Computed values

## Bi at the Σ11 (113)[1-10] symmetric tilt grain boundary in fcc Cu, substituting on the most compressed Cu site, one solute atom per 0.85 nm²
r2SCAN results
remark: this method missed its lab check
segregation energy from a substitutional site in bulk Cu (negative if bound): 0.01 eV